{"formula": "rhombohedral Rb4Au7Sn2", "sg": "R-3m, #166", "case": "+1.5% biaxial strain in the (11-20) plane", "xc": "PBE", "density of states within about 0.4 eV of the Fermi energy [states/eV per atom]": 0.263, "E(ε) − E(0) [meV atom⁻¹]": 2.062, "half-trace of the in-plane stress tensor (compression negative) [GPa]": 0.661}
{"formula": "monoclinic ordered Zr0.5Ti0.5GeSi", "sg": "P2, #3", "case": "-1% biaxial strain in the (001) plane", "xc": "PBE", "density of states within about 0.4 eV of the Fermi energy [states/eV per atom]": 0.374, "E(ε) − E(0) [meV atom⁻¹]": 2.881, "half-trace of the in-plane stress tensor (compression negative) [GPa]": -2.694}
{"formula": "RuIr3O8", "sg": "C2/m", "case": "+4.5% shear strain between [001] and [100]", "xc": "LDA", "density of states within about 0.4 eV of the Fermi energy [states/eV per atom]": 0.453, "E(ε) − E(0) [meV atom⁻¹]": 15.99, "shear stress [GPa]": 11.11}
{"formula": "monoclinic ordered TiSi0.625Ge0.375", "sg": "P2/m, #10", "case": "+3% uniaxial strain along [001]", "xc": "r2SCAN", "density of states within about 0.4 eV of the Fermi energy [states/eV per atom]": 0.505}
{"formula": "trigonal ReMo3SSe7", "sg": "P3m1, #156", "xc": "PBE+D3(BJ)", "density of states within about 0.4 eV of the Fermi energy [states/eV per atom]": 0.267}
{"formula": "monoclinic ordered Sn2Si0.5Ge0.5P4", "sg": "Pm, #6", "xc": "r2SCAN", "density of states within about 0.4 eV of the Fermi energy [states/eV per atom]": 0.138}
{"formula": "ZrSi5C3Ge3", "sg": "Pm", "case": "at 16 GPa", "xc": "SCAN", "density of states within about 0.4 eV of the Fermi energy [states/eV per atom]": 0.221}
{"formula": "trigonal Ge4Si5C3", "sg": "P3m1, #156", "xc": "PBE", "remark": "doubtful", "density of states within about 0.4 eV of the Fermi energy [states/eV per atom]": 0.139}